Computed values

| Crystal | Space group | Case | Method | Remark | Density of states within about 0.4 eV of the Fermi level [states/eV per atom] |
|---|---|---|---|---|---|
| orthorhombic Y₅Ir₂Ga | Fmmm | substitutional Zn impurity at the Ga site, substituted fraction x = 1/4 | hybrid DFT (HSE06) | - | 0.743 |
| hexagonal YZnGe | P6₃/mmc | substitutional In impurity at the Zn site, 6.25% In substitution | hybrid DFT (HSE06) | - | 0.197 |
| NbRh | Pmma | Hf substituting for Nb (site 2 of 2), 1 in 12 | SCAN+rVV10 | - | 0.832 |
| monoclinic ZrSn₃S₄Se₄ | C2/m | substitutional As impurity at the S site (next to 3 Sn), substituted fraction x = 1/8 | DFT-PBEsol | - | 0.280 |
| D011 NiAl₃ | - | substitutional Ag impurity at the Ni site, substituted fraction x = 1/8 | HISS | - | 0.214 |
| tetragonal Ba₂S | P4/nmm | neutral vacant Ba site (13-fold site), 24-atom host supercell | HISS | - | 0.689 |
| monoclinic V₅S₈ | C2/m | substitutional Ag impurity at the vanadium site (site 3 of 3), substituted fraction x = 1/10 | DFT (r2SCAN) | doubtful: the cells may be in different spin or electronic states, so their differences needn't come from the stated change | 0.410 |
| tetragonal Ca₂Ag₄ZnAl₃ | P4̄m2 | substitutional Pb impurity at the Ag site (site 3 of 3), substituted fraction x = 1/16 | HSE12s | - | 0.413 |
| monoclinic HfTi₅C₃ | C2/m | - | OFR2 | - | 0.645 |
| monoclinic Sc₄GaTe₂Se | P2/m | neutral native Te interstitial, 32-atom host supercell | vdW-DF-C09 | doubtful: a label or description may not fit the structure that was computed | 0.491 |
| tetragonal VMoNi₈ | P4/m | - | DFT (LDA) | - | 1.211 |
| HfZr3CN3 | Pm-3m | neutral N-on-C antisite, 32-atom cell | hybrid DFT (HSE06) | - | 0.265 |
| rhombohedral ordered Zr₀.₄Ti₀.₆C | R3̄m | neutral Ti on the Zr site, 40-atom host supercell | DFT (r2SCAN) | - | 0.145 |
| trigonal In₂Au₂Sn | P3̄m1 | - | HSE12s | - | 0.384 |
| orthorhombic Pt₅Al₃ | Pbam | - | AM05 | - | 0.293 |
| monoclinic Ag₃Al₅ | P2/m | neutral vacant Al site (next to 5 Ag and 7 Al), 32-atom host supercell | rev-vdW-DF2 | - | 0.336 |